Computed values

Formula & System & Functional & Remark & Result \\
\hline
a-HfO$_{2}$ slab with 6.7 surface OH per nm² & reaction [CH3O3S]* + HfCl4 → Cl* + [CH3O3S]HfCl3* at a full inhibitor layer of methanesulfonic acid (bound by MeSO3H + OH* → CH3SO3* + H2O; 4.2 per nm²), less one molecule per cell,, 1.19 nm² periodic slab model & ωB97M-V//r²SCAN+rVV10 & not checked against measurements; one patch of a glass that a learned potential made; other bonds change too; the reference layer relaxed to a lower form & transition-state energy relative to the separated reactants -0.58 eV; activation barrier relative to the adsorbed state 0.81 eV; reaction energy before product desorption, relative to the separated reactants -1.05 eV \\
bare TiN(100) & reaction [C4H12NSi]* + Zr(NMe2)4 → NMe2* + [C4H12NSi]Zr(NMe2)3* (Zr(NMe2)4 = tetrakis(dimethylamido)zirconium) at a full inhibitor layer of bis(dimethylamino)dimethylsilane (bound by SiMe2(NMe2)2 → SiC4H12N* + C2H6N*; 1.1 per nm²), 1.78 nm² cell & optB88-vdW//r²SCAN+rVV10 & not checked against measurements; a higher saddle may lie on the way; from a constrained structure, not a true saddle & transition-state energy relative to the separated reactants 2.00 eV; activation barrier relative to the adsorbed state 3.01 eV \\